| Formula | System | Theory | Remark | Result |
|---|---|---|---|---|
| m-ZrO₂ (111) slab in vacuum (P21/c, 6 cation layers) | clean surfaces, 2 Y substituting for Zr and 1 O vacancy per 49 Å² cell, dopants in the surface cation layer | one-shot HSE06 on r²SCAN+rVV10 orbitals and geometries | not checked against measurements | solution energy (taking up bixbyite Y2O3 and giving off monoclinic ZrO2) -0.190 eV per Y |
| a free-standing (111) film of 6 cation layers cut from polar orthorhombic (Pca21) HfO2 | polar axis c, with 1 × (OH⁻ added on the positive face and H⁺ added on the negative face), doped with 2 Y for Hf and 1 O vacancy per 45 Å² cell, dopants in the outermost cation layer at the polarization's positive face | LDA on r²SCAN+rVV10 geometries | not checked against measurements; includes a lasting rearrangement of the host | solution energy (taking up bixbyite Y2O3 and giving off monoclinic HfO2) -0.937 eV per Y |
| a free-standing (0001) film of 6 cation layers cut from hexagonal (P-3m1) La2O3 | indexed on a 3.9 × 3.9 × 6.1 Å cell, 2×2 cell, bare, doped with 1 Y for La per 53 Å² cell, dopants in the outermost cation layer | PBEsol on r²SCAN+rVV10 geometries | not checked against measurements | solution energy (taking up bixbyite Y2O3 and giving off hexagonal La2O3) 0.654 eV per Y; change on doping in the vacuum-level step (face near the dopants minus far face) -0.12 eV |